Computed values

Task: estimate the PET-OMat-S (machine-learned potential) result for Ta4WMn5 (P4/mmm).
Answer: Voigt–Reuss–Hill shear modulus 106.0 GPa, Young's modulus (Voigt–Reuss–Hill average) 276.1 GPa, second-order elastic constant C11 413.3 GPa, second-order elastic constant C12 143.8 GPa, second-order elastic constant C13 140.9 GPa and second-order elastic constant C33 417.4 GPa

Task: estimate the PET-OMAD-S (machine-learned potential) result for PtY8P3Te4 (R-3m, rhombohedral).
Answer: Voigt–Reuss–Hill shear modulus 40.97 GPa, Young's modulus (Voigt–Reuss–Hill average) 103.5 GPa, second-order elastic constant C11 124.8 GPa, second-order elastic constant C12 37.91 GPa, second-order elastic constant C13 54.42 GPa and second-order elastic constant C33 113.8 GPa

Q: What does PET-OMAD-S (machine-learned potential) give for RhRuCaC2 (I-4m2, tetragonal)?
A: The Voigt–Reuss–Hill shear modulus is 58.20 GPa, the Young's modulus (Voigt–Reuss–Hill average) is 151.3 GPa, the second-order elastic constant C11 is 307.6 GPa, the second-order elastic constant C12 is 160.8 GPa, the second-order elastic constant C13 is 50.19 GPa and the second-order elastic constant C33 is 140.0 GPa.

Task: estimate the PBEsol result for Ba2AuO2I (R-3m).
Answer: Voigt–Reuss–Hill shear modulus 13.76 GPa, Young's modulus (Voigt–Reuss–Hill average) 37.29 GPa, second-order elastic constant C11 67.00 GPa, second-order elastic constant C12 37.83 GPa and second-order elastic constant C13 28.08 GPa